Computed values

Within DFT-LDA, Bi substituting for Cd in MgCdTe2 (P4/mmm) (1 in 8) is found to have a density of states within about 0.4 eV of the Fermi level of 0.134 states/eV per atom.
Within AM05, Ge substituting for Si in HfVSi (P4/nmm) (1 in 8) is found to have a density of states within about 0.4 eV of the Fermi level of 0.475 states/eV per atom.
Within LAK, Au (Fm-3m) is found to have a density of states within about 0.4 eV of the Fermi level of 0.289 states/eV per atom.
zinc-blende GaBi was studied in DFT (PBE), where its density of states within about 0.4 eV of the Fermi level equals 0.093 states/eV per atom.
Within DFT (PBE), Fe_Cu in khatyrkite (Al2Cu) (1 out of 8) is found to have a density of states within about 0.4 eV of the Fermi level of 0.396 states/eV per atom.
Neutral N_i in Hf3Zr2N5 (C2/m) (30-site supercell) was studied in DFT (PBEsol) (remark: doubtful: it relaxed to a cell whose proportions differ from the given one's by over 8%), where its density of states within about 0.4 eV of the Fermi level equals 0.257 states/eV per atom.
IrNi3Ge2Si2 (Pm) was studied in DFT (PBE), where its density of states within about 0.4 eV of the Fermi level equals 0.304 states/eV per atom.
LaRu2Si2 (I4/mmm) was studied in DFT (PBEsol), where its density of states within about 0.4 eV of the Fermi level equals 0.487 states/eV per atom.
Neutral H_i in hcp Al (48-site supercell) was studied in DFT-LDA (remark: doubtful), where its density of states within about 0.4 eV of the Fermi level equals 0.435 states/eV per atom.
Ta2W2CN3 (P3m1) was studied in DFT (PBEsol), where its density of states within about 0.4 eV of the Fermi level equals 0.232 states/eV per atom.
Within RPBE, neutral C_N (site 1 of 2) in Ti4CN3 (Cmmm) (32-site supercell) is found to have a density of states within about 0.4 eV of the Fermi level of 0.356 states/eV per atom.
PbSi2Ge3 (F222) was studied in DFT (PBEsol), where its density of states within about 0.4 eV of the Fermi level equals 0.139 states/eV per atom.
Within DFT-LDA, Ga_Si (next to 2 Co and 2 Ni) in Co3NiSi8 (P-1) (1 out of 24) is found to have a density of states within about 0.4 eV of the Fermi level of 0.298 states/eV per atom.
Within LAK, neutral V_Zn in Zn2La (Fd-3m) (24-site supercell) is found to have a density of states within about 0.4 eV of the Fermi level of 0.569 states/eV per atom.
TiV3O8 (Cm) was studied in r2SCAN meta-GGA, where its density of states within about 0.4 eV of the Fermi level equals 0.282 states/eV per atom, its spin polarisation near the Fermi level equals 99.79 % and its largest spin moment on one atom equals 1.029 μB.
Within DFT-LDA, Ru2IrNiSi8 (P2/m) is found to have a density of states within about 0.4 eV of the Fermi level of 0.423 states/eV per atom.
B_C (next to 4 Si) in WSiC2 (P3m1) (1 out of 16) was studied in r2SCAN meta-GGA, where its density of states within about 0.4 eV of the Fermi level equals 0.263 states/eV per atom.
Ga_Si (site 1 of 2) in MoSiC2 (P3m1) (25% Ga-doped) was studied in r2SCAN meta-GGA, where its density of states within about 0.4 eV of the Fermi level equals 0.416 states/eV per atom.
An isolated sheet of Hf3ZrSn4Se16 was studied in DFT (PBEsol), where its density of states within about 0.4 eV of the Fermi level equals 0.217 states/eV per atom and its energy of mixing from HfSnSe4 and ZrSnSe4 as such sheets equals -0.007 meV/atom.
SrZrAs2 (R-3m) was studied in DFT (PBEsol), where its density of states within about 0.4 eV of the Fermi level equals 0.204 states/eV per atom.
Within BLYP, Ba_La in LaBC (I4mm) (1 out of 8) is found to have a density of states within about 0.4 eV of the Fermi level of 0.406 states/eV per atom.
Within DFT (PBE), TaNb3N4 (P-6m2) is found to have a density of states within about 0.4 eV of the Fermi level of 0.107 states/eV per atom.
A neutral Al-on-Mo antisite in TiMoAlC (P-6m2) (32-atom cell) was studied in DFT (PBE), where its density of states within about 0.4 eV of the Fermi level equals 0.460 states/eV per atom.
Ga2Al2N3P (Pmm2) was studied in DFT (PBE), where its density of states within about 0.4 eV of the Fermi level equals 0.041 states/eV per atom.
Within WC, Bi_Zr (site 1 of 2) in HfZr3N4 (Pmmm) (16.7% Bi-doped) is found to have a density of states within about 0.4 eV of the Fermi level of 0.312 states/eV per atom.
Within DFT (PBE), O_N (next to 1 Hf and 5 Zr) in HfZr2N3 (I4/mmm) (1 out of 15) is found to have a density of states within about 0.4 eV of the Fermi level of 0.333 states/eV per atom.
Within DFT (PBEsol), S substituting for C in MgCNi3 (Pm-3m) (1 in 8) is found to have a density of states within about 0.4 eV of the Fermi level of 0.591 states/eV per atom.
Within r2SCAN meta-GGA, W3MoSi8 (P2/m) is found to have a density of states within about 0.4 eV of the Fermi level of 0.100 states/eV per atom.
Neutral V_Si in pyrite-type SiP2 (24-site supercell) was studied in vdW-DF-cx, where its density of states within about 0.4 eV of the Fermi level equals 0.312 states/eV per atom.
Within r2SCAN meta-GGA, ZrTaTe4 (P-3m1) is found to have a density of states within about 0.4 eV of the Fermi level of 0.453 states/eV per atom.
N_C (next to 6 Zr) in Hf2Zr2WC5 (R-3m) (6.67% N-doped) was studied in DFT (PBEsol) (remark: doubtful: the cells may differ in a second way, such as a distortion that only some of them made, so their differences needn't come from the stated change), where its density of states within about 0.4 eV of the Fermi level equals 0.226 states/eV per atom.
Sn_Tl in Li3TlTe3 (Pm-3m) (1 out of 4) was studied in DFT (PBEsol) (remark: doubtful), where its density of states within about 0.4 eV of the Fermi level equals 0.302 states/eV per atom.